hexagonal Fe2Cu2InAl (P-6m2), pressurized to 10 GPa / revTPSS / magnetic moment per atom: 0.74 μ_B/atom
tetragonal Pb2SnO4 (I4/mmm) / HSE06@PBE / calculated bandgap: 3.16 eV